At the DFT (r2SCAN) level, Zn$_{2}$Pu (Fd$\bar{3}$m) shows a volume-normalized absorption cross section of a small nanosphere in water (400–700 nm) of 16 μm²/μm³ and a volume-normalized absorption cross section of a small nanosphere in water (700–1350 nm) of 3.0 μm²/μm³.
At the r2SCAN shifted to the HSE06 gap+SOC level, GaPb$_{2}$LiCl$_{6}$ (R3) shows a threshold energy for direct absorption of 1 per micrometer of 3.04 eV, a theoretical absorption onset energy minus bandgap of 0.22 eV, a threshold energy for direct absorption of 10 per micrometer of 3.91 eV, a direct-transition absorption coefficient α(589 nm) of 0.00 per μm and a limiting efficiency of a 0.5-micrometre-thick solar cell based on the direct absorption spectrum of 3.6 %.